[r²SCAN] CaNd3Sc4Te8 (R-3m): density = 6.06 g/cm³, energy above competing phases = 58 meV/atom, states at Fermi level = 0.67 per eV per atom
[r²SCAN] Fe1 Ga2 Mn5 (P4̄m2, No. 115): density = 7.46 g/cm³, energy above competing phases = 21 meV/atom, cohesive energy = 3.45 eV/atom, states at Fermi level = 0.45 per eV per atom
[r2SCAN+U] Ir1 Nb1 O16 Ti6 (C2, No. 5): density = 5.36 g/cm³, energy above competing phases = 25 meV/atom
[r²SCAN] Zr4P3Te (P-6m2): density = 6.05 g/cm³, energy above competing phases = 13 meV/atom, cohesive energy = 5.85 eV/atom, states at Fermi level = 0.35 per eV per atom
[r²SCAN] Ba6PtHf5O18 (R-3m): density = 8.16 g/cm³, energy above competing phases = 34 meV/atom, cohesive energy = 6.66 eV/atom
[GGA-PBEsol] Cs2 Pd1 (Fm3̄m, No. 225): density = 4.53 g/cm³, energy above competing phases = 137 meV/atom
[r²SCAN] B8 Na1 Y1 (Cmmm, No. 65): density = 3.24 g/cm³, energy above competing phases = 47 meV/atom, cohesive energy = 5.83 eV/atom, states at Fermi level = 0.12 per eV per atom
[r2SCAN+rVV10] CsRbMgGeTe4 (C2): density = 4.33 g/cm³, cohesive energy = 3.04 eV/atom
[r2SCAN+rVV10] Hf5PtBi2 (I4/mcm): density = 14.63 g/cm³, energy above competing phases = 52 meV/atom, cohesive energy = 6.05 eV/atom, states at Fermi level = 0.85 per eV per atom
[r²SCAN] gahnite (ZnAl₂O₄): density = 4.62 g/cm³, energy above competing phases = -66 meV/atom, cohesive energy = 5.76 eV/atom [observed: density = 4.615 g/cm³ (spinel, X-ray density)]
[r2SCAN+U] Lu3Mn5O14 (R-3m): density = 7.38 g/cm³, energy above competing phases = 25 meV/atom
[optB86b-vdW] O4 Ru1 (C2/c, No. 15): density = 3.55 g/cm³, energy above competing phases = 16 meV/atom [observed: density = 3.29 g/cm³ (monoclinic, relative density)]
[r2SCAN+rVV10] Re2AgB3 (P-3m1): density = 13.11 g/cm³, energy above competing phases = 24 meV/atom, cohesive energy = 6.67 eV/atom, states at Fermi level = 0.26 per eV per atom
[r²SCAN] Al1 C2 Si1 (P4̄m2, No. 115): density = 2.92 g/cm³, energy above competing phases = 334 meV/atom, cohesive energy = 5.78 eV/atom, states at Fermi level = 0.26 per eV per atom
[r2SCAN+rVV10] Cd7 Cs2 Se10 Sn1 (C2/c, No. 15): density = 5.20 g/cm³, energy above competing phases = 1 meV/atom, cohesive energy = 2.91 eV/atom
[r2SCAN+rVV10] BaAg2GeTe4 (I222): density = 6.08 g/cm³, energy above competing phases = 18 meV/atom, cohesive energy = 3.42 eV/atom, states at Fermi level = 0.05 per eV per atom
[r2SCAN+U] Ag1 Cu2 O12 Sr2 V3 (I4₁/a, No. 88): density = 4.91 g/cm³, energy above competing phases = 31 meV/atom
[r2SCAN+rVV10] I3 Sn1 (R3̄c, No. 167): density = 5.20 g/cm³, energy above competing phases = 107 meV/atom, cohesive energy = 2.27 eV/atom, states at Fermi level = 1.15 per eV per atom
[r2SCAN+U] O5 Ti2 Y1 (Pmn2₁, No. 31): density = 4.30 g/cm³, energy above competing phases = 71 meV/atom
[r²SCAN] Ge1 O6 Pb2 (P321, No. 150): density = 8.81 g/cm³, energy above competing phases = 12 meV/atom, cohesive energy = 4.20 eV/atom
[r²SCAN] Ca1 Li1 O6 Sb1 Si1 (P4₂/n, No. 86): density = 4.98 g/cm³, energy above competing phases = 161 meV/atom, cohesive energy = 5.18 eV/atom
[r2SCAN+rVV10] Cu3 Rb1 Se2 (C2/m, No. 12): density = 5.99 g/cm³, cohesive energy = 3.62 eV/atom
[r²SCAN] ordered SnTe₀.₂S₀.₈ (Cmc2₁, No. 36): density = 5.11 g/cm³, energy above competing phases = 33 meV/atom, cohesive energy = 3.45 eV/atom
[r²SCAN] Al6 Au2 Pt1 (Immm, No. 71): density = 7.79 g/cm³, energy above competing phases = 0 meV/atom, cohesive energy = 4.43 eV/atom, states at Fermi level = 0.32 per eV per atom